Calculations on the interstitial-interstitial C–H complex in cubic Rh [Fm-3m] (108-site cell, d(C–H) = 3.98 Å, 1 host neighbor in common, CN(C–Rh) = 6, CN(H–Rh) = 6) with PBEsol on rescaled r2SCAN geometries (remark: not checked against measurements) yield a binding energy (positive for attraction) of -0.061 eV.
With r2SCAN+rVV10, we obtain for a short-circuited Cu(001)/PbTiO<sub>3</sub>(001)/Cu(001) capacitor with a tetragonal P4mm film (16 cation planes thick, ending in TiO2 below and PbO above, fcc Cu strained to fit the film, abrupt single-domain model, polarized toward the top interface, reached by spontaneous reversal from the opposite polarity, at the interface that the polarization points toward) (remark: not checked against measurements; the electrode is strained by up to 8.7%; the film reconstructed here) a number of contacts from film Pb to electrode Cu, normalized by interface area of 6.6 per nm², a shortest Pb(film)–Cu(electrode) distance of 2.57 Å and a mean interfacial bond length between film Pb and electrode Cu of 2.57 Å.
Calculations on gaseous Si(CF3)3 (name: tris(trifluoromethyl)silicon) with G0W0@ωB97X-D3(BJ)//ωB97X-D3(BJ) (remark: not checked against measurements) yield a vertical ionization energy from occupied level 1 (counted from the HOMO, degenerate levels as one) of 10.8 eV, a vertical ionization energy from occupied level 2 (counted from the HOMO, degenerate levels as one) of 13.0 eV, a vertical ionization energy from occupied level 3 (counted from the HOMO, degenerate levels as one) of 15.8 eV, a vertical ionization energy from occupied level 4 (counted from the HOMO, degenerate levels as one) of 15.8 eV, a vertical ionization energy from occupied level 5 (counted from the HOMO, degenerate levels as one) of 16.3 eV and a vertical ionization energy from occupied level 6 (counted from the HOMO, degenerate levels as one) of 16.4 eV.
Calculations on a nearest-neighbor Y<sub>Al</sub>–Hf<sub>Al</sub> pair in sapphire (Al<sub>2</sub>O<sub>3</sub>) (ground-state structure at each charge state q) with HSE06 (remark: the supercell may bias an open shell's anisotropy; its two charges lie on unlike sites or axes; not checked against measurements) yield a thermodynamic transition level ε(0/-1) relative to the valence band maximum at a hydrostatic volumetric strain of -1.5% of 7.514 eV, a thermodynamic transition level ε(0/-1) relative to the valence band maximum at a hydrostatic volumetric strain of +1.5% of 7.338 eV, an ε(0/-1) − E<sub>VBM</sub> at -2% biaxial (001) strain of 7.226 eV, an ε(0/-1) − E<sub>VBM</sub> at +2% biaxial (001) strain of 7.390 eV, an ε(0/-1) − E<sub>VBM</sub> for the lowest-energy orientation under [100] uniaxial stress at -1% strain of 7.352 eV and an ε(0/-1) − E<sub>VBM</sub> for the lowest-energy orientation under [100] uniaxial stress at +1% strain of 7.380 eV.
Calculations on the point defect Cr<sub>B</sub> in zinc blende BP [F-43m] (q = -1, defect density 1×10²⁰ cm⁻³, without phonon-carrier scattering) with HSE06 (partly with r2SCAN force constants) + T-matrix and Boltzmann transport (remark: the same calculation in r2SCAN missed its lab check on dopants that give free carriers; from a small supercell, whose images affect the defect strongly) yield a LTC at 300 K with a 20 nm boundary MFP of 26.2 W m⁻¹ K⁻¹, a LTC at 300 K with a 100 nm boundary MFP of 55.7 W m⁻¹ K⁻¹ and a LTC at 300 K with a 1000 nm boundary MFP of 95.8 W m⁻¹ K⁻¹.
With rev-vdW-DF2//r2SCAN+rVV10, we obtain for the reaction Hf(C2H5)2* + F* + Zn(C2H5)2(g) → Hf(C2H5)3* + ZnF(C2H5)(g) at a top Hf atom (originally bonded to 6 F) on HfF<sub>4</sub> (-111) (cell area 1.78 nm²) (remark: not checked against measurements) a ligand uptake energy (negative = exothermic) of 1.75 eV.
With ωB97M-V/SMD//B3LYP-D4, we obtain for Si nitride Si-N bond cleavage by HF<sub>2</sub>⁻ (Si(NH<sub>2</sub>)<sub>2</sub>(OH)-NHSiH<sub>3</sub> cluster, aqueous phase) (associative pathway, 2 additional explicit waters, etchant concentration 1 mol/L) (remark: this method missed its lab check; probably overstates the barrier, as another protonated group would leave first; ωB97M-V's Si-N barriers are far below those from measured etch rates) a gas-phase electronic term ΔE‡_gas of the Gibbs energy of activation at 25 °C of 45.1 kJ mol⁻¹, an implicit solvation contribution to the free energy barrier at 25 °C of 31.5 kJ mol⁻¹, a ZPE contribution to ΔG‡ at 25 °C of -9.5 kJ mol⁻¹, a thermal enthalpy part of the Gibbs energy barrier at 25 °C of -0.9 kJ mol⁻¹ and a −TΔS contribution to ΔG‡ at 25 °C of 4.2 kJ mol⁻¹.
With collision-limit rate theory on PBE0-D3(BJ)//ωB97X-D3(BJ), we obtain for the gas-phase formation of Hf(CH<sub>3</sub>)<sub>2</sub>Cl<sub>2</sub> and Al(CH<sub>3</sub>)<sub>2</sub>Cl from Hf(CH<sub>3</sub>)Cl<sub>3</sub> and Al(CH<sub>3</sub>)<sub>3</sub> via ligand exchange (remark: not checked against measurements; no saddle was found, and the real rate may be far lower) a log10 of an upper limit on the rate constant (cm³ molecule⁻¹ s⁻¹) at 100 °C in the high-pressure limit of -12.1, a log10 of an upper limit on the rate constant (cm³ molecule⁻¹ s⁻¹) at 200 °C in the high-pressure limit of -11.4, a log10 of an upper limit on the rate constant (cm³ molecule⁻¹ s⁻¹) at 300 °C in the high-pressure limit of -10.8 and a log10 of an upper limit on the rate constant (cm³ molecule⁻¹ s⁻¹) at 400 °C in the high-pressure limit of -10.5.
Calculations on an O atom (bonded to 1 In and 3 Ga; 2.94 Å from the defect) at an O vacancy holding two H (charge +2; as one H on metal and a hydroxyl; the missing O was bonded to 3 Ga; nearest metals Ga at 1.9 Å, Ga at 2.2 Å, Ga at 2.3 Å, In at 3.5 Å and Ga at 3.7 Å) in indium gallium oxide (amorphous, 1 In per 5 Ga) with LAK on r2SCAN geometries (remark: such values missed their lab check; a learned potential made the glass) yield a ¹⁷O quadrupole coupling constant (C_Q) of 2.49 MHz.
With RPBE on r2SCAN geometries, we obtain for the point defect W<sub>Si</sub> in orthorhombic RhSi [Pnma] (remark: not checked against measurements) a W impurity formation energy, referenced to bulk W and bulk Si of 3.40 eV.
Calculations on an ordered monolayer of the phosphonic acid C11H25O3P (R-PO(OH)2 → RPO3H* + H*, R = undecyl, H* on a surface anion) on uncoated rutile-phase TiO<sub>2</sub>(110) (molecular coverage 2.61 nm⁻², 1 per periodic cell) with optB88-vdW on rev-vdW-DF2 geometries (remark: not checked against measurements; sensitive to the slab's thickness) yield an energy change per molecule on reaction of the gas with the uncoated surface (negative if energy is released) of -3.89 eV.
With harmonic transition-state theory on r2SCAN+rVV10//rev-vdW-DF2, we obtain for the reaction Ru(CO)4* → Ru(CO)3* + CO* on Al-terminated RuAl(100) precovered with 14.9 Al per nm² (1.07 nm² cell) (remark: the same calculation in rev-vdW-DF2 missed its lab check on clean surfaces' barriers; the layer is metastable; may be too fast, as any rise to the separated fragments isn't counted) a log10 k<sub>f</sub>(200 °C) in s⁻¹ of 12.2, a log10 k<sub>f</sub>(300 °C) in s⁻¹ of 12.3, a log10 k<sub>f</sub>(400 °C) in s⁻¹ of 12.4 and a log10 of the reaction probability per incident gas molecule at 300 °C of 0.0.
Calculations on a C atom (in C5H5; bonded to H and 2 C, and to 2 Mo of the surface; one of 4 alike) of the adsorbed product of the step CoCp2 → Co(C5H5)* + C5H5* on uncovered (110) face of molybdenum (coverage = 0.89/nm2) with RPBE ΔSCF on r2SCAN+rVV10 geometries (remark: its lab check passed, but had no case like this; the product may have lower forms) yield a binding energy of the C 1s photoemission line (zero at the Fermi level, calibrated using one measured line) of 284.30 eV.
Calculations on the dissociation of adsorbed SiH<sub>2</sub>I<sub>2</sub> into adsorbed SiHI<sub>2</sub> and H on Br-covered, Si-terminated tetragonal WSi<sub>2</sub>(112) (6.4 Br nm⁻²) (A = 1.24 nm²) with r2SCAN+rVV10//rev-vdW-DF2 (remark: the same calculation in rev-vdW-DF2 missed its lab check on clean surfaces' barriers; the layer has a lower arrangement that the search missed; the surface itself rearranges; the layer rearranges into a higher form than its reference, and a lower one may exist) yield a transition-state level on the energy profile, with the gas-phase reactant as zero of 1.36 eV.
With PBEsol ΔSCF on r2SCAN geometries, we obtain for Hf on La's site next to interstitial H in hexagonal La2O3 [P-3m1] (charge +2, on the O site with 4 La at 2.37 to 2.45 Å, atom: O with 1 H at 0.99 Å, 5 La at 2.53 to 2.96 Å and 2 O at 2.64 to 2.88 Å, 1.0 Å from the defect) (remark: such values missed their lab check) an O 1s core-level shift relative to the same site in the perfect crystal of 2.18 eV and an O 1s binding energy minus its site-averaged value in the defect-free lattice of 1.92 eV.
With r2SCAN ΔSCF, we obtain for an O atom (of a hydroxyl; neighbours Ga at 1.87 Å (which has 4 O), Ga at 1.91 Å (4 O); H at 1.009 Å; 1.01 Å from the defect) at interstitial H (charge +1; as a hydroxyl; nearest metals Ga at 2.4 Å, Ga at 2.5 Å, Ga at 2.5 Å, Zn at 3.0 Å and Ga at 3.1 Å) in gallium zinc oxide (amorphous, 5 Ga per 1 Zn) (remark: a learned potential made the glass; without the cell's charged background, about 0.2 eV higher per unit of positive charge) an O 1s BE shift vs. mean O BE of the defect-free film of 1.88 eV.
Calculations on the product complex of the gas-phase ligand exchange Ti(CH3)2Cp2 + AlCl3 → Ti(CH3)Cp2Cl + Al(CH3)Cl2 (spin-zero state) with ωB97X-D3(BJ) yield a d(Al–C) for the bond formed by the reaction of 1.94 Å and a MBO of the Al–C bond that forms in the reaction of 1.10.
Calculations on interstitial Sb in amorphous TiN (atom relaxed after insertion at the largest voids, unweighted mean over sites) with RPBE on r2SCAN geometries (remark: not checked against measurements; a learned potential made the glass; the glass settled further at some sites; an estimate, as the glass settled further at some sites) yield an E<sub>sol</sub> (ref. bulk Sb) of 2.48 eV.
With rev-vdW-DF2 on r2SCAN+rVV10 geometries, we obtain for the reaction Si-O + HBr → Si-Br + H-O of one molecule with one Si-O bond in amorphous Si<sub>36</sub>O<sub>75</sub>H<sub>6</sub> cell representing SiO<sub>2</sub> with one OH per six silicon atoms (scission of a representative 1.61 Å bond, with 4 O around the attacked silicon and 2 Si subtending 170° at the leaving oxygen) (remark: not checked against measurements; the glass is a bond-switching model) a pre-reaction complex (PRC) formation energy from the free gas molecule and the empty glass host of -0.13 eV.
Calculations on the etch step (*O)SiF3 + HF(g) + HF(g) → *OH + HF(g) + SiF4(g) (HF breaking the last Si-O back bond, with a second HF as the proton's relay; once the site has reacted with 2 HF) on α-quartz SiO<sub>2</sub>(10-10) with 7.6 vicinal silanols per 100 Å² (in-plane cell area of 1.31 nm²) with HSE06-D3(BJ)//r2SCAN+rVV10 yield a computed band gap of the thin slab before the reaction step, including surface states of 7.29 eV, a highest occupied level of the slab relative to the vacuum level before reaction of -9.28 eV, a slab LUMO energy vs. vacuum before the reaction step of -2.00 eV, a computed E<sub>g</sub> (thin slab with surface states, after the step, any gaseous product desorbed) of 7.48 eV, a position of the slab's highest occupied electronic level after the step and loss of any gaseous product (vacuum level set to zero) of -9.43 eV and a slab LUMO energy vs. vacuum after reaction, with any gas-phase product removed of -1.95 eV.
Calculations on an O atom (bonded to 1 In and 3 Zn; 3.50 Å from the defect) at interstitial H (charge +1; as a hydroxyl; nearest metals Zn at 2.2 Å, Zn at 2.4 Å, Zn at 2.6 Å, Zn at 2.7 Å and In at 2.8 Å) in indium zinc oxide (amorphous, 1 In per 5 Zn) with HSE06 on r2SCAN geometries (remark: such values missed their lab check; a learned potential made the glass) yield a ¹⁷O quadrupole coupling constant (C_Q) of 1.44 MHz.
Calculations on interstitial hydrogen near the interface between HfSiO<sub>4</sub> and Si(001) (0.2 Å into the amorphous HfSiO4 from interface 1, the upper (001) face of Si against HfSiO4, bonded to 1 Si at charge +1, bonded to 1 Si at charge -1, Fermi level at the VBM of Si, against H2 molecules) with HISS (remark: one site in one model; not converged with the cell's size; not checked against measurements) yield a formation energy of the +1 charge state of -1.22 eV.
Calculations on vacancy-assisted Ir migration in cubic NiSi<sub>2</sub> [Fm-3m] (on the Ni sublattice, in a pair with one Ni vacancy) with PBEsol on r2SCAN geometries (remark: not checked against measurements; an upper bound; activation energies built on it missed their lab check) yield a migration barrier in all three dimensions of 4.34 eV and an energy of the highest solute–vacancy exchange transition state above the lowest-energy solute–vacancy pair of 2.71 eV.
With PBEsol ΔSCF on r2SCAN+rVV10 geometries, we obtain for a C atom (in a molecule with no bond to the surface; bonded to 3 H and C; one of 3 alike) of intact adsorbed AlEt3 on Ru(0001), with a full layer of H in fcc hollows (coverage 0.99 per nm²) (remark: not checked against measurements) a core-level C 1s binding-energy shift (relative to C bonded to 3 H and C in gaseous AlEt3, after adding the adsorbate-free surface's work function) of -1.57 eV.